DFT results

According to r²SCAN, with a whole hole, rhombohedral RbBS2 (space group R-3c) (element: S, hole: whole) has a S K-edge E_0 (first inflection, FCH) of 2470.4 eV, a position of the first S K-edge XANES peak (full core hole) of 2474.0 eV, a σ_abs at the first S K-edge XAS peak (FCH) of 0.167 Mb and a S K-edge XAS energy at maximum intensity, E_max (FCH) of 2474.0 eV.
According to r²SCAN, with a whole hole, enargite-type Cu3PS4 (element: S, hole: whole) has a S K-edge E_0 (first inflection, FCH) of 2471.3 eV, a position of the first S K-edge XANES peak (full core hole) of 2471.8 eV, a σ_abs at the first S K-edge XAS peak (FCH) of 0.156 Mb and a S K-edge XAS energy at maximum intensity, E_max (FCH) of 2471.8 eV.